Computed values

DFT-r2SCAN run on tetragonal indium bismuth antimonide In₂BiSb (P4̄m2) finished: isotropic shear modulus μ (Hill approximation) = 18.72 GPa, polycrystalline Young's modulus (Hill) = 48.55 GPa, elastic modulus C11 = 68.29 GPa, elastic modulus C12 = 19.91 GPa, elastic modulus C13 = 31.36 GPa, elastic modulus C33 = 56.14 GPa
PET-OMat-S (machine-learned potential) run on cubic palladium bromide PdBr₂ (Pa3̄) finished: isotropic shear modulus μ (Hill approximation) = 6.29 GPa, polycrystalline Young's modulus (Hill) = 18.22 GPa, elastic modulus C11 = 63.49 GPa, elastic modulus C12 = 57.30 GPa, elastic modulus C44 = 10.07 GPa, VRH Poisson's ratio = 0.449
DFT-r2SCAN run on trigonal CoAs₂O₆ (P3̄1m) finished: isotropic shear modulus μ (Hill approximation) = 85.72 GPa, polycrystalline Young's modulus (Hill) = 220.8 GPa, elastic modulus C11 = 393.5 GPa, elastic modulus C12 = 175.1 GPa, elastic modulus C13 = 78.98 GPa, elastic modulus C33 = 216.3 GPa
MACE-MPA-0 (machine-learned potential) run on tetragonal manganese boride Mn₅B₃ (I4/mcm) finished: isotropic shear modulus μ (Hill approximation) = 171.8 GPa, polycrystalline Young's modulus (Hill) = 418.1 GPa, elastic modulus C11 = 473.3 GPa, elastic modulus C12 = 95.33 GPa, elastic modulus C13 = 163.6 GPa, elastic modulus C33 = 420.5 GPa
PET-OMat-S (machine-learned potential) run on Sr3Fe2O4Cl2 (I4/mmm) finished: isotropic shear modulus μ (Hill approximation) = 34.83 GPa, polycrystalline Young's modulus (Hill) = 87.98 GPa, elastic modulus C11 = 140.6 GPa, elastic modulus C12 = 84.53 GPa, elastic modulus C13 = 28.36 GPa, elastic modulus C33 = 64.92 GPa
SevenNet-0 (machine-learned potential) run on cubic FeMnRb₂C₆N₆ (Fm3̄m) finished: isotropic shear modulus μ (Hill approximation) = 9.21 GPa, polycrystalline Young's modulus (Hill) = 26.57 GPa, elastic modulus C11 = 111.8 GPa, elastic modulus C12 = 59.62 GPa, elastic modulus C44 = 3.76 GPa, VRH Poisson's ratio = 0.443
MACE-MPA-0 (machine-learned potential) run on rhombohedral Sc₆C₃N₂ (R3̄m) finished: isotropic shear modulus μ (Hill approximation) = 44.85 GPa, polycrystalline Young's modulus (Hill) = 117.7 GPa, elastic modulus C11 = 206.3 GPa, elastic modulus C12 = 130.0 GPa, elastic modulus C13 = 74.77 GPa, elastic modulus C33 = 94.41 GPa
PET-OMat-S (machine-learned potential) run on V2Co (P-3m1) finished: isotropic shear modulus μ (Hill approximation) = 67.18 GPa, polycrystalline Young's modulus (Hill) = 178.9 GPa, elastic modulus C11 = 270.8 GPa, elastic modulus C12 = 140.3 GPa, elastic modulus C13 = 118.9 GPa, elastic modulus C33 = 291.4 GPa
PET-OMat-S (machine-learned potential) run on orthorhombic CoCu intermetallic (Amm2) finished: isotropic shear modulus μ (Hill approximation) = 64.18 GPa, polycrystalline Young's modulus (Hill) = 170.7 GPa, VRH Poisson's ratio = 0.330, longitudinal acoustic velocity (polycrystalline average) = 5.308 km s⁻¹, S-wave velocity of the polycrystalline material = 2.676 km s⁻¹, Debye temperature (elastic) = 397.5 K
PET-OMat-S (machine-learned potential) run on monoclinic tantalum ruthenium chromium nitride Ta₂Ru₃CrN₆ (C2/m) finished: isotropic shear modulus μ (Hill approximation) = 108.1 GPa, polycrystalline Young's modulus (Hill) = 283.7 GPa, VRH Poisson's ratio = 0.312, longitudinal acoustic velocity (polycrystalline average) = 5.979 km s⁻¹, S-wave velocity of the polycrystalline material = 3.126 km s⁻¹, Debye temperature (elastic) = 482.9 K
MACE-MPA-0 (machine-learned potential) run on orthorhombic Zn₃SSeTe (Imm2) finished: isotropic shear modulus μ (Hill approximation) = 22.44 GPa, polycrystalline Young's modulus (Hill) = 58.88 GPa, VRH Poisson's ratio = 0.312, longitudinal acoustic velocity (polycrystalline average) = 4.085 km s⁻¹, S-wave velocity of the polycrystalline material = 2.135 km s⁻¹, Debye temperature (elastic) = 245.0 K
MACE-MPA-0 (machine-learned potential) run on Ta4VTi5 (P4/mmm) finished: isotropic shear modulus μ (Hill approximation) = 20.80 GPa, polycrystalline Young's modulus (Hill) = 59.35 GPa, elastic modulus C11 = 146.0 GPa, elastic modulus C12 = 137.4 GPa, elastic modulus C13 = 116.5 GPa, elastic modulus C33 = 178.3 GPa
MACE-MPA-0+D3(BJ) (machine-learned potential) run on monoclinic C₄H₄Cl₂HgN₂ (C2/c) finished: isotropic shear modulus μ (Hill approximation) = 5.73 GPa, polycrystalline Young's modulus (Hill) = 15.49 GPa, VRH Poisson's ratio = 0.351, longitudinal acoustic velocity (polycrystalline average) = 2.802 km s⁻¹, S-wave velocity of the polycrystalline material = 1.341 km s⁻¹, Debye temperature (elastic) = 185.9 K
MACE-MPA-0 (machine-learned potential) run on LiLuNiGe (F-43m) finished: isotropic shear modulus μ (Hill approximation) = 63.68 GPa, polycrystalline Young's modulus (Hill) = 158.9 GPa, elastic modulus C11 = 170.6 GPa, elastic modulus C12 = 72.29 GPa, elastic modulus C44 = 75.73 GPa, VRH Poisson's ratio = 0.248
PET-OMat-S (machine-learned potential) run on Cs2MgClI3 (Immm) finished: isotropic shear modulus μ (Hill approximation) = 5.83 GPa, polycrystalline Young's modulus (Hill) = 15.17 GPa, VRH Poisson's ratio = 0.300, longitudinal acoustic velocity (polycrystalline average) = 2.295 km s⁻¹, S-wave velocity of the polycrystalline material = 1.227 km s⁻¹, Debye temperature (elastic) = 116.3 K
PET-OMat-S (machine-learned potential) run on Ni2AgCuIn8 (P422) finished: isotropic shear modulus μ (Hill approximation) = 9.47 GPa, polycrystalline Young's modulus (Hill) = 27.06 GPa, elastic modulus C11 = 84.82 GPa, elastic modulus C12 = 50.33 GPa, elastic modulus C13 = 52.89 GPa, elastic modulus C33 = 83.85 GPa
MACE-MPA-0 (machine-learned potential) run on cubic La₃Li₃Bi₄ intermetallic (I4̄3d) finished: isotropic shear modulus μ (Hill approximation) = 29.64 GPa, polycrystalline Young's modulus (Hill) = 71.57 GPa, elastic modulus C11 = 83.21 GPa, elastic modulus C12 = 19.56 GPa, elastic modulus C44 = 28.26 GPa, VRH Poisson's ratio = 0.207
MACE-MPA-0 (machine-learned potential) run on monoclinic AlY₄SiNO₈ (P2₁/c) finished: isotropic shear modulus μ (Hill approximation) = 63.66 GPa, polycrystalline Young's modulus (Hill) = 164.5 GPa, VRH Poisson's ratio = 0.292, longitudinal acoustic velocity (polycrystalline average) = 6.998 km s⁻¹, S-wave velocity of the polycrystalline material = 3.795 km s⁻¹, Debye temperature (elastic) = 525.0 K
SevenNet-l3i5 (machine-learned potential) run on monoclinic Cu₂YLaCa₂Se₆ (Pm) finished: isotropic shear modulus μ (Hill approximation) = 17.66 GPa, polycrystalline Young's modulus (Hill) = 47.04 GPa, VRH Poisson's ratio = 0.332, longitudinal acoustic velocity (polycrystalline average) = 3.762 km s⁻¹, S-wave velocity of the polycrystalline material = 1.887 km s⁻¹, Debye temperature (elastic) = 214.5 K
MACE-MPA-0 (machine-learned potential) run on Sr2TiIrO6 (C2/m) finished: isotropic shear modulus μ (Hill approximation) = 42.46 GPa, polycrystalline Young's modulus (Hill) = 116.7 GPa, VRH Poisson's ratio = 0.374, longitudinal acoustic velocity (polycrystalline average) = 5.578 km s⁻¹, S-wave velocity of the polycrystalline material = 2.502 km s⁻¹, Debye temperature (elastic) = 361.9 K
PET-OMat-S+D3(BJ) (machine-learned potential) run on Ag3CuAl4Te8 (P-4) finished: isotropic shear modulus μ (Hill approximation) = 16.37 GPa, polycrystalline Young's modulus (Hill) = 44.32 GPa, elastic modulus C11 = 65.47 GPa, elastic modulus C12 = 43.74 GPa, elastic modulus C13 = 43.97 GPa, elastic modulus C33 = 60.98 GPa
MACE-MPA-0 (machine-learned potential) run on C3H9Br2IO (C2/c) finished: isotropic shear modulus μ (Hill approximation) = 2.51 GPa, polycrystalline Young's modulus (Hill) = 6.95 GPa, VRH Poisson's ratio = 0.385, longitudinal acoustic velocity (polycrystalline average) = 2.477 km s⁻¹, S-wave velocity of the polycrystalline material = 1.070 km s⁻¹, Debye temperature (elastic) = 141.4 K
PET-OMat-S (machine-learned potential) run on monoclinic Zr₄Hg intermetallic (C2/m) finished: isotropic shear modulus μ (Hill approximation) = 28.15 GPa, polycrystalline Young's modulus (Hill) = 76.16 GPa, VRH Poisson's ratio = 0.353, longitudinal acoustic velocity (polycrystalline average) = 3.876 km s⁻¹, S-wave velocity of the polycrystalline material = 1.849 km s⁻¹, Debye temperature (elastic) = 218.3 K
PET-OMAD-S (machine-learned potential) run on trigonal barium gold mercury antimonide Ba₃Au₂Hg₂Sb₄ (P3̄m1) finished: isotropic shear modulus μ (Hill approximation) = 18.76 GPa, polycrystalline Young's modulus (Hill) = 49.31 GPa, elastic modulus C11 = 89.15 GPa, elastic modulus C12 = 33.74 GPa, elastic modulus C13 = 28.25 GPa, elastic modulus C33 = 53.50 GPa